| crystal | system | method | remark | result |
|---|---|---|---|---|
| amorphous-phase Ga2O3 | Ga atom (bonded to 5 O; 3.14 Å from the defect) at an O vacancy holding two H (charge 0; as two H on metals; the missing O was bonded to 3 Ga; nearest metals Ga at 1.6 Å, Ga at 2.0 Å, Ga at 2.1 Å, Ga at 3.0 Å and Ga at 3.6 Å) | LAK on r2SCAN geometries | such values missed their lab check; a learned potential made the glass | quadrupole coupling C_Q of ⁷¹Ga 19.3 MHz |
| a-In-Ga-O (cation ratio In:Ga = 1:5) | Ga atom (bonded to 4 O; 3.69 Å from the defect) at an O vacancy holding one H (charge -1; as H on metal; the missing O was bonded to 3 Ga; nearest metals Ga at 1.6 Å, Ga at 1.8 Å, Ga at 2.5 Å, Ga at 3.4 Å and Ga at 3.6 Å) | r²SCAN | such values missed their lab check; a learned potential made the glass; metals trap two of the electrons, and in HSE06 such forms are almost never as stable as charge +1; the sign means little, as η is near 1 | quadrupole coupling C_Q of ⁷¹Ga 15.8 MHz; field-gradient asymmetry η 0.99 |
| a-In–Ga–Zn–O with cation ratio In:Ga:Zn = 1:4:1 | Ga atom (neighbours O at 1.87, 1.88 and 1.90 Å; H at 1.59 Å; nearest metal In at 2.97 Å; 1.54 Å from the defect) at an O vacancy holding one H (charge -1; as H on metal; the missing O was bonded to 3 Ga; nearest metals Ga at 1.5 Å, Ga at 2.1 Å, Ga at 2.4 Å, Ga at 3.7 Å and Ga at 3.8 Å) | LAK on r2SCAN geometries | such values missed their lab check; a learned potential made the glass; metals trap two of the electrons, and in HSE06 such forms are almost never as stable as charge +1 | quadrupole coupling C_Q of ⁷¹Ga 26.4 MHz; field-gradient asymmetry η 0.89 |
| a-In–Ga–Zn–O with cation ratio In:Ga:Zn = 3:2:1 | Ga atom (bonded to 5 O at 1.88 to 2.00 Å), defect-free, melt-quenched sample 8 | HSE06 on r2SCAN geometries | such values missed their lab check; a learned potential made the glass | quadrupole coupling C_Q of ⁷¹Ga 8.2 MHz |
| amorphous Ga-Zn oxide (Ga:Zn = 1:1) | Ga atom (bonded to 4 O at 1.80 to 1.92 Å), defect-free, quenched sample 6 | HSE06 on r2SCAN geometries | such values missed their lab check; a learned potential made the glass | quadrupole coupling C_Q of ⁷¹Ga -15.0 MHz |
| amorphous Ga-Zn oxide (Ga:Zn = 5:1) | Ga atom (bonded to 5 O; to 4 O without the defect; 3.33 Å from the defect) at interstitial H (charge -1; as a hydroxyl; nearest metals Zn at 2.5 Å, Ga at 2.5 Å, Ga at 2.5 Å, Ga at 2.6 Å and Ga at 2.8 Å) | r²SCAN | such values missed their lab check; a learned potential made the glass; metals trap two of the electrons; includes a lasting rearrangement of the glass | quadrupole coupling C_Q of ⁷¹Ga 8.6 MHz; field-gradient asymmetry η 0.49 |
| amorphous Ga-Zn oxide (Ga:Zn = 2:1) | Ga atom (bonded to 4 O; 3.50 Å from the defect) at interstitial H (charge +1; as a hydroxyl; nearest metals Ga at 2.4 Å, Ga at 2.5 Å, Zn at 2.5 Å, Ga at 2.6 Å and Ga at 3.4 Å) | r²SCAN | such values missed their lab check; a learned potential made the glass; includes a lasting rearrangement of the glass | quadrupole coupling C_Q of ⁷¹Ga -6.8 MHz; field-gradient asymmetry η 0.44 |
| a-Ga-Zn-O (cation ratio Ga:Zn = 1:2) | Ga atom (bonded to 4 O; 3.80 Å from the defect) (the lower in coupling of 2 such) at an O vacancy with one H 3.9 Å away (charge -1; as H on metal; the missing O was bonded to 4 Zn; the metals nearest to the vacant site are Zn at 1.6 Å, Zn at 1.8 Å, Zn at 1.9 Å, Zn at 2.1 Å and Zn at 2.9 Å) | LAK on r2SCAN geometries | such values missed their lab check; a learned potential made the glass; it may ionize in a larger cell; metals trap two of the electrons, and in HSE06 such forms are almost never as stable as charge +1 | quadrupole coupling C_Q of ⁷¹Ga -11.2 MHz |
| a-In-Ga-O (cation ratio In:Ga = 1:2) | Ga atom (bonded to 5 O; 3.33 Å from the defect) (the lower in coupling of 2 such) at interstitial H (charge +1; as a hydroxyl; nearest metals Ga at 2.3 Å, Ga at 2.5 Å, Ga at 2.6 Å, In at 2.8 Å and In at 2.9 Å) | HSE06 on r2SCAN geometries | such values missed their lab check; a learned potential made the glass | quadrupole coupling C_Q of ⁷¹Ga -13.2 MHz |
| a-In-Ga-O (cation ratio In:Ga = 3:1) | Ga atom (bonded to 4 O; 3.10 Å from the defect) at interstitial H (charge +1; as a hydroxyl; nearest metals Ga at 2.2 Å, In at 2.6 Å, In at 3.0 Å, Ga at 3.1 Å and In at 3.2 Å) | HSE06 on r2SCAN geometries | such values missed their lab check; a learned potential made the glass; the sign means little, as η is near 1 | quadrupole coupling C_Q of ⁷¹Ga 21.2 MHz |
| a-In-Ga-O (cation ratio In:Ga = 1:1) | Ga atom (bonded to 4 O and 1 H; to 5 O without the defect; 2.07 Å from the defect) at an O vacancy holding one H (charge +1; as H on metal; the missing O was bonded to 2 In and 2 Ga; nearest metals Ga at 2.1 Å, In at 2.2 Å, Ga at 2.4 Å, In at 2.9 Å and In at 3.4 Å) | LAK on r2SCAN geometries | such values missed their lab check; a learned potential made the glass; the structure isn't a minimum in HSE06 | quadrupole coupling C_Q of ⁷¹Ga 17.6 MHz |
| a-In–Ga–Zn–O with cation ratio In:Ga:Zn = 2:3:1 | Ga atom (neighbours O at 1.84, 1.85, 2.06 and 2.09 Å; H at 1.60 Å; nearest metal Zn at 2.98 Å; 1.6 Å from the defect) at an O vacancy holding one H (charge -1; as H on metal; the missing O was bonded to 3 In and 1 Ga; nearest metals Ga at 2.0 Å, In at 2.3 Å, In at 2.3 Å, In at 2.4 Å and Ga at 2.8 Å) | r²SCAN | such values missed their lab check; a learned potential made the glass; it may ionize in a larger cell; metals trap two of the electrons, and in HSE06 such forms are almost never as stable as charge +1; includes a lasting rearrangement of the glass; the sign means little, as η is near 1 | quadrupole coupling C_Q of ⁷¹Ga -24.8 MHz; field-gradient asymmetry η 0.88 |